DFT results

[LDA] rocksalt SrO with 2 Sr replaced by Mg in a supercell of 16 formula units, one quasi-random cell, stress-free, space group Cm, pseudocubic axes a ≤ b ≤ c, single domain at 0 K and fixed strain (remark: the same calculation in r2SCAN+rVV10 missed its lab check): average static dielectric constant = 26.3, static dielectric constant along a = 39.1, zero-frequency dielectric constant for E ∥ b = 19.9, static relative permittivity along the c axis = 19.9
[r²SCAN+rVV10] monoclinic P21/c ZrO2 doped with 6.25% Sn on the cation sites, epitaxially strained to the (111) plane of the polar phase at -2% biaxial strain, in its own lowest-energy orientation, single Zr30Sn2O64 SQS (remark: not checked against measurements; the monoclinic phase is strongly distorted): tr(ε^S)/3 (static, relative) = 22.3, static relative permittivity perpendicular to the film, strain fixed, long axis ~55° and twofold axis ~55° from the normal, normal in its acute angle = 21.0, ⟨ε∞⟩ = 4.84, lowest principal static dielectric constant at constant strain = 16.2, middle eigenvalue of the static dielectric tensor at fixed strain = 21.9, greatest principal value of the static relative permittivity tensor at zero strain change = 28.9
[LDA] polar Pca2₁ phase of ZrO2 with 6.25 cat.% Sc and H on 3.12% of anion sites, zero stress, one Zr30Sc2O62H2 special quasirandom structure (SQS): tr(ε^S)/3 (static, relative) = 24.0, long-axis (a) static dielectric constant, strain-clamped = 20.7, static relative permittivity εr along the b axis at constant strain = 25.6, static relative permittivity εr along the polar c-axis at constant strain = 25.6
[r²SCAN] polar orthorhombic (Pca21) Hf0.75Zr0.25O2 with Si on 3.12% of the cation sites, zero stress, one Hf23Zr8SiO64 special quasirandom structure (SQS): tr(ε^S)/3 (static, relative) = 23.8, long-axis (a) static dielectric constant, strain-clamped = 20.1, static relative permittivity εr along the b axis at constant strain = 26.6, static relative permittivity εr along the polar c-axis at constant strain = 24.6
[LDA] (Sr, Zr) co-substituted perovskite BaTiO3 (4 Sr on Ba sites and 4 Zr on Ti sites per 8 formula units), one stress-free quasi-random supercell, space group: P1, pseudocubic axes: a ≤ b ≤ c, single domain, temperature: 0 K, strain: fixed (remark: the same calculation in r2SCAN+rVV10 missed its lab check; the cell is polar, so this may be a frozen ferroelectric's response): average static dielectric constant = 62.9, static dielectric constant along a = 71.2, zero-frequency dielectric constant for E ∥ b = 57.7, static relative permittivity along the c axis = 59.8
[PBEsol] Sr/W co-doped tetragonal Hf0.5Zr0.5O2 (P42/nmc) with 6.25% Sr and 6.25% W on the cation sites, zero stress, one Hf14Zr14Sr2W2O64 special quasirandom structure (SQS) (remark: the same calculation in r2SCAN+rVV10 missed its lab check; the tetragonal cell is distorted, and is tetragonal only on average; functionals disagree widely): tr(ε^S)/3 (static, relative) = 42.4, lowest principal static dielectric constant at constant strain = 23.9, middle eigenvalue of the static dielectric tensor at fixed strain = 46.2, greatest principal value of the static relative permittivity tensor at zero strain change = 57.1
[PBEsol] rock-salt MgO:B with 2 B_Mg and 1 Mg vacancy in 16 formula units, lowest arrangement found, stress-free, space group Fmm2, pseudocubic axes a ≤ b ≤ c, single domain at 0 K and fixed strain (remark: the same calculation in r2SCAN+rVV10 missed its lab check; r2SCAN+rVV10 misses the rise in permittivity seen in real (Be,Mg)O films): average static dielectric constant = 10.0, static dielectric constant along a = 8.93, zero-frequency dielectric constant for E ∥ b = 8.93, static relative permittivity along the c axis = 12.3
[HSE06] HfO2:(Ba,W) in the polar Pca2₁ phase, on 6.25% and 6.25% of cation sites respectively, zero stress, one Hf28Ba2W2O64 special quasirandom structure (SQS): tr(ε^S)/3 (static, relative) = 28.2, long-axis (a) static dielectric constant, strain-clamped = 21.3, static relative permittivity εr along the b axis at constant strain = 31.8, static relative permittivity εr along the polar c-axis at constant strain = 31.4
[PBEsol] ZrO2:(Y,W) in the polar Pca2₁ phase, on 6.25% and 3.12% of cation sites respectively, zero stress, one Zr29Y2WO64 special quasirandom structure (SQS): tr(ε^S)/3 (static, relative) = 27.1, long-axis (a) static dielectric constant, strain-clamped = 23.1, static relative permittivity εr along the b axis at constant strain = 29.9, static relative permittivity εr along the polar c-axis at constant strain = 28.2
[r²SCAN+rVV10 with PBEsol's Born charges and ε∞] perovskite SrZrO3 with 2 Nd for Sr and 1 Sr vacancy in 8 formula units, lowest arrangement found, stress-free, space group Pm, pseudocubic axes a ≤ b ≤ c, single domain at 0 K and fixed strain (remark: this method missed its lab check): average static dielectric constant = 29.1, static dielectric constant along a = 31.5, zero-frequency dielectric constant for E ∥ b = 28.6, static relative permittivity along the c axis = 27.2
[LDA] layered Ruddlesden-Popper perovskite Ba5Zr4O13, zero-stress geometry, space group C2/c, axes from the ideal Ruddlesden-Popper cell, a ≤ b, one domain, T = 0 K, clamped lattice (remark: its symmetry isn't settled): average static dielectric constant = 41.9, static dielectric constant along a = 47.3, zero-frequency dielectric constant for E ∥ b = 47.3, static relative permittivity along the c axis = 31.2
[r²SCAN] polar orthorhombic (Pca21) ZrO2 with Y on 3.12% of the cation sites and H on 1.56% of the anion sites, stress-free, one quasi-random Zr31YO63H cell: tr(ε^S)/3 (static, relative) = 25.7, long-axis (a) static dielectric constant, strain-clamped = 21.6, static relative permittivity εr along the b axis at constant strain = 27.5, static relative permittivity εr along the polar c-axis at constant strain = 27.9
[PBEsol] (Zn, La) co-substituted perovskite CaTiO3 (1 Zn on Ti sites and 2 La on Ca sites per 8 formula units), 0 K clamped monodomain response, lowest-energy atomic arrangement found, zero-stress geometry in P1, axes apc ≤ bpc ≤ cpc (remark: the same calculation in r2SCAN+rVV10 missed its lab check; the perovskite cell's tilts and polarity may come from its cation order; the cell is polar, so this may be a frozen ferroelectric's response; r2SCAN+rVV10 overestimates undoped CaTiO3's permittivity): average static dielectric constant = 123, static dielectric constant along a = 208, zero-frequency dielectric constant for E ∥ b = 88.2, static relative permittivity along the c axis = 72.8
[PBEsol] tetragonal (P42/nmc) ZrO2 with Mg on 6.25% of the cation sites and Ta on 12.5% of the cation sites, stress-free, one quasi-random Zr26Ta4Mg2O64 cell (remark: the same calculation in r2SCAN+rVV10 missed its lab check): tr(ε^S)/3 (static, relative) = 47.8, lowest principal static dielectric constant at constant strain = 20.6, middle eigenvalue of the static dielectric tensor at fixed strain = 59.1, greatest principal value of the static relative permittivity tensor at zero strain change = 63.6
[PBEsol] perovskite SrHfO3 with 2 Na substituting for Sr and 1 O vacancy per 8 formula units, most stable configuration found, fully relaxed, Pm symmetry, pseudocubic a ≤ b ≤ c, clamped single-domain values at 0 K (remark: the same calculation in r2SCAN+rVV10 missed its lab check): average static dielectric constant = 27.8, static dielectric constant along a = 28.2, zero-frequency dielectric constant for E ∥ b = 26.1, static relative permittivity along the c axis = 29.2
[r²SCAN+rVV10 with PBEsol's Born charges and ε∞] perovskite cell of 8 SrZrO3 units with 1 of its strontium atoms replaced by magnesium, zero-stress equilibrium, Pm structure, pseudocubic a ≤ b ≤ c, single domain, 0 K, fixed strain (remark: this method missed its lab check; the cell is polar, so this may be a frozen ferroelectric's response): average static dielectric constant = 30.5, static dielectric constant along a = 30.9, zero-frequency dielectric constant for E ∥ b = 31.1, static relative permittivity along the c axis = 29.6
[LDA] perovskite cell of 8 SrHfO3 units with 1 of its hafnium atoms replaced by germanium, stress-free P-1 reference state, axes apc ≤ bpc ≤ cpc, monodomain at 0 K, fixed-strain boundary conditions (remark: the same calculation in r2SCAN+rVV10 missed its lab check; functionals give different space groups): average static dielectric constant = 30.7, static dielectric constant along a = 31.0, zero-frequency dielectric constant for E ∥ b = 31.3, static relative permittivity along the c axis = 30.0
[PBEsol] anatase TiO2 with 1 Mg for Ti and 2 Sb for Ti in 16 formula units, lowest arrangement found, stress-free, space group C2, the ideal anatase cell's axes a ≤ b, single domain at 0 K and fixed strain (remark: the same calculation in r2SCAN+rVV10 missed its lab check): average static dielectric constant = 41.5, static dielectric constant along a = 50.5, zero-frequency dielectric constant for E ∥ b = 50.5, static relative permittivity along the c axis = 23.4
[LDA] polar orthorhombic (Pca21) ZrO2 with Ge on 6.25% of the cation sites and Sn on 6.25% of the cation sites, stress-free, one quasi-random Zr28Ge2Sn2O64 cell: tr(ε^S)/3 (static, relative) = 27.0, long-axis (a) static dielectric constant, strain-clamped = 20.0, static relative permittivity εr along the b axis at constant strain = 27.9, static relative permittivity εr along the polar c-axis at constant strain = 32.9
[HSE06] Y/Mo co-doped tetragonal ZrO2 (P42/nmc) with 6.25% Y and 3.12% Mo on the cation sites, zero stress, one Zr29Y2MoO64 special quasirandom structure (SQS) (remark: the same calculation in r2SCAN+rVV10 missed its lab check): tr(ε^S)/3 (static, relative) = 39.5, lowest principal static dielectric constant at constant strain = 21.8, middle eigenvalue of the static dielectric tensor at fixed strain = 46.3, greatest principal value of the static relative permittivity tensor at zero strain change = 50.5
[PBEsol] P21/c ZrO2 with N and H substituting for 1.56% and 1.56% of the anions respectively, variable-cell relaxation to zero stress, Zr32O62NH supercell: tr(ε^S)/3 (static, relative) = 20.5, lowest principal static dielectric constant at constant strain = 17.1, middle eigenvalue of the static dielectric tensor at fixed strain = 21.4, greatest principal value of the static relative permittivity tensor at zero strain change = 22.9
[r²SCAN] monoclinic P21/c Hf0.5Zr0.5O2 doped with 12.5% Ti on the cation sites, epitaxially strained to the (001) plane of the polar phase at -2% biaxial strain, in its own lowest-energy orientation, single Hf14Zr14Ti4O64 SQS (remark: not checked against measurements): tr(ε^S)/3 (static, relative) = 20.4, static permittivity normal to the film at fixed strain, with its long axis along the film's normal and its twofold axis in the film's plane = 16.6, ⟨ε∞⟩ = 4.98, lowest principal static dielectric constant at constant strain = 16.0, middle eigenvalue of the static dielectric tensor at fixed strain = 22.4, greatest principal value of the static relative permittivity tensor at zero strain change = 22.9
[HSE06] P21/c monoclinic ZrO2 with cation-site La (6.25%) and anion-site Cl (3.12%), zero stress, one Zr30La2O62Cl2 special quasirandom structure (SQS): tr(ε^S)/3 (static, relative) = 20.8, lowest principal static dielectric constant at constant strain = 17.8, middle eigenvalue of the static dielectric tensor at fixed strain = 21.9, greatest principal value of the static relative permittivity tensor at zero strain change = 22.8
[r²SCAN] polar orthorhombic (Pca21) HfO2 with Ho on 12.5% of the cation sites and compensating vacancies on 3.12% of the O sites, stress-free, one quasi-random Hf28Ho4O62 cell: tr(ε^S)/3 (static, relative) = 22.2, long-axis (a) static dielectric constant, strain-clamped = 19.4, static relative permittivity εr along the b axis at constant strain = 22.8, static relative permittivity εr along the polar c-axis at constant strain = 24.4
[LDA] monoclinic (P21/c) Hf0.5Zr0.5O2 with La on 3.12% of the cation sites and H on 1.56% of the anion sites, stress-free, one quasi-random Zr16Hf15LaO63H cell: tr(ε^S)/3 (static, relative) = 18.8, lowest principal static dielectric constant at constant strain = 15.4, middle eigenvalue of the static dielectric tensor at fixed strain = 19.5, greatest principal value of the static relative permittivity tensor at zero strain change = 21.4
[LDA] tetragonal (P42/nmc) HfO2 with Tb on 6.25% of the cation sites and compensating vacancies on 1.56% of the O sites, stress-free, one quasi-random Hf30Tb2O63 cell (remark: the same calculation in r2SCAN+rVV10 missed its lab check; functionals disagree widely): tr(ε^S)/3 (static, relative) = 42.1, lowest principal static dielectric constant at constant strain = 22.1, middle eigenvalue of the static dielectric tensor at fixed strain = 47.3, greatest principal value of the static relative permittivity tensor at zero strain change = 56.9
[LDA] ferroelectric orthorhombic HfO2 (space group Pca21) with 3.12% of the anion sites occupied by N and 3.12% by H, variable-cell relaxation to zero stress, Hf32O60N2H2 supercell: tr(ε^S)/3 (static, relative) = 20.9, long-axis (a) static dielectric constant, strain-clamped = 19.0, static relative permittivity εr along the b axis at constant strain = 22.3, static relative permittivity εr along the polar c-axis at constant strain = 21.4
[PBEsol] Pca2₁ Hf0.75Zr0.25O2 with 6.25% Gd on cation sites, compensated by vacancies on 1.56% of O sites, zero stress, one Hf23Zr7Gd2O63 special quasirandom structure (SQS): tr(ε^S)/3 (static, relative) = 23.4, long-axis (a) static dielectric constant, strain-clamped = 20.5, static relative permittivity εr along the b axis at constant strain = 25.1, static relative permittivity εr along the polar c-axis at constant strain = 24.4
[r²SCAN] ferroelectric orthorhombic HfO2 (space group Pca21) with 1.56% of the anion sites occupied by S, variable-cell relaxation to zero stress, Hf32O63S supercell: tr(ε^S)/3 (static, relative) = 22.2, long-axis (a) static dielectric constant, strain-clamped = 19.8, static relative permittivity εr along the b axis at constant strain = 24.2, static relative permittivity εr along the polar c-axis at constant strain = 22.6
[r²SCAN+rVV10] Hf0.5Zr0.5O2:(Ba,W) in the polar Pca2₁ phase, on 6.25% and 6.25% of cation sites respectively, zero stress, one Hf14Zr14Ba2W2O64 special quasirandom structure (SQS): tr(ε^S)/3 (static, relative) = 29.2, long-axis (a) static dielectric constant, strain-clamped = 23.3, static relative permittivity εr along the b axis at constant strain = 32.2, static relative permittivity εr along the polar c-axis at constant strain = 32.1
[r²SCAN] (Sc, P) co-doped monoclinic Hf0.5Zr0.5O2 (P21/c) with 6.25% Sc and 6.25% P on the cation sites, zero stress, one Hf14Zr14Sc2P2O64 special quasirandom structure (SQS): tr(ε^S)/3 (static, relative) = 19.1, lowest principal static dielectric constant at constant strain = 16.3, middle eigenvalue of the static dielectric tensor at fixed strain = 18.9, greatest principal value of the static relative permittivity tensor at zero strain change = 22.1
[PBEsol] polar Pca2₁ phase of HfO2 with 12.5 cat.% La and F on 6.25% of anion sites, zero stress, one Hf28La4O60F4 special quasirandom structure (SQS): tr(ε^S)/3 (static, relative) = 23.3, long-axis (a) static dielectric constant, strain-clamped = 21.2, static relative permittivity εr along the b axis at constant strain = 24.6, static relative permittivity εr along the polar c-axis at constant strain = 24.3